Calculated properties

PBEsol run on β-Si₃N₄(0001) (NH₂: 6.0 nm⁻², NH: 6.0 nm⁻²), band of the wag of NH2 bonded to Hf and Si (the lower in wavenumber of 2 such; one mode per cell) at the reacting site after the step N-H* + N-HfCl3* → (N)2HfCl2* + HCl (earlier: HfCl4 binds at N-H and loses Cl as HCl), in-plane cell area of 1.5 nm² (remark: not checked against measurements; another conformer than in r2SCAN+rVV10; the product may have lower forms; less sure, as it couples to atoms that were held) finished: IIR per cell (E ⊥ surface) = 8.3 km/mol
HSE06 on r2SCAN geometries run on amorphous In-Ga oxide (In:Ga = 2:1), O atom (bonded to 2 In and 1 Ga at 1.83 to 2.18 Å), defect-free, quenched sample 6 (remark: such values missed their lab check; a learned potential made the glass) finished: C_Q(¹⁷O) = 5.56 MHz
HSE06 run on rocksalt MgO, N at the O position, μ_tot(q = 0) = 1 μB, μ_tot(q = -1) = 0 μB (remark: such values missed their lab check) finished: PL FWHM (0 K, electron capture, initial charge 0) = 0.72 eV
r2SCAN on HSE06 geometries run on wurtzite AlN (P63mc), Y on Al's site next to interstitial N, charge 0, spin 1/2, about Cs symmetry, nucleus: Al with 5 N at 1.88 to 1.91 Å, 1.9 Å from the atom with the most spin finished: ²⁷Al CQ = 7.26 MHz, net spin within the atom's Voronoi cell = -0.005 electrons
r2SCAN on r2SCAN+rVV10 geometries run on amorphous SiO2 with 4.1 F per nm², Hf atom (bonded to 3 N and 5 C, and to O of the surface) of intact adsorbed HfCp(NMe2)3, coverage 0.69 per nm² (remark: one small patch, and a learned potential made the glass; the surface is metastable, as it has a lower form) finished: net Bader charge of the hafnium atom in the ground state = 2.33 e, final-state Bader charge of Hf, including the core-hole charge = 2.29 e, adsorbate's uptake of Bader electrons in response to core ionisation (overstates the charge transfer) = 0.12
LAK ΔSCF on r2SCAN geometries run on a-In–Ga–Zn–O with cation ratio In:Ga:Zn = 1:4:1, Ga atom (with a share of the trapped electrons; neighbours O at 1.92, 2.01, 2.04 and 2.11 Å; nearest metal Zn at 2.73 Å; 1.56 Å from the defect) at an O vacancy (charge 0; the missing O was bonded to 2 Ga and 1 Zn; nearest metals Ga at 1.6 Å, Zn at 1.7 Å, Ga at 2.2 Å, Ga at 2.6 Å and In at 3.3 Å) (remark: not checked against measurements; a learned potential made the glass) finished: XPS chemical shift ΔEb of the Ga 2p level relative to its mean in the defect-free film = -0.74 eV
ωB97M-V/SMD//B3LYP-D4 run on second transition state in the aqueous cleavage of the Si-C bond of SiF3-CH=CH2 (a cluster model of a low-k film, as made or after a plasma) by HF, 3 further explicit waters, etchant at 1 mol/L, associative path; at this point: Si-C breaks and 2 H transfers finished: WBI(Si–C_leaving) = 0.52, IAO charge on the central Si atom = 2.02 e, IAO atomic charge on the departing C atom = -0.66 e
LDA run on (B, La)-codoped AlN in the rocksalt structure (4.17% and 4.17% of cation sites, respectively), 0 GPa, Al₄₄B₂La₂N₄₈ quasirandom supercell, single configuration (remark: not checked against measurements) finished: a = 4.097 Å
rev-vdW-DF2 run on Co_6 cluster supported on bare rutile TiO₂(110), most stable structure located, not reacted with the substrate (remark: the same calculation in r2SCAN+rVV10 missed its lab check; another search's cluster is lower in this method; depends on the slab's thickness) finished: per-atom energy with the bulk metal as zero = 1.61 eV, average energy per atom needed to remove all atoms of the cluster from the surface to vacuum as free atoms = 3.56 eV
r2SCAN+rVV10//rev-vdW-DF2 run on an adlayer of atomic Cu on Al/Cu-terminated θ-CuAl2(101), 1.41 nm² cell (remark: not checked against measurements; the surface itself rearranges; at best metastable in rev-vdW-DF2; lies above a mixture of thinner and denser layers in rev-vdW-DF2; may be far too high, as forms that rebuild the surface were set aside) finished: average formation energy per adsorbate at a coverage of 14.9 nm⁻², relative to bulk Cu = 0.20 eV, average formation energy per adsorbate at a coverage of 21.3 nm⁻², relative to bulk Cu = 0.11 eV
r2SCAN ΔSCF run on 4H-SiC (P6₃mc), vanadium at the Si position next to P at the C position, 4H polytype, charge +2, on the C site with 4 Si at 1.89 Å and the Si site with 4 C at 1.88 to 1.89 Å, atom: C with 3 Si at 1.89 to 1.92 Å and 1 V at 1.90 Å, 1.9 Å from the defect (remark: such values missed their lab check) finished: ΔEB(C 1s) relative to the same site in the perfect lattice = 0.76 eV, C 1s core-level shift with respect to the site-averaged pristine bulk value = 0.74 eV, initial-state contribution to the C 1s core-level shift relative to the same site in the perfect crystal = 1.16 eV, final-state contribution to the C 1s core-level shift relative to the same site in the perfect crystal = -0.40 eV
RPBE ΔSCF on r2SCAN+rVV10 geometries run on clean Co(0001), C atom (in C2H5; bonded to 2 H and C, and to 3 Co of the surface) of the adsorbed product of the step ZnEt2 → ZnEt* + Et*, at a coverage of 1.19/nm² (remark: not checked against measurements; the product may have lower forms) finished: C 1s CLS (reference: C bonded to 3 H and C in gas-phase Et2Zn, work function φ of the adsorbate-free surface added) = -1.38 eV